Calculations on a neutral Ca vacancy in CaRh2B2 (space group Fddd) with r²SCAN with the RPA's correction yield a RPA-corrected E_f(V_Ca) of 3.61 eV.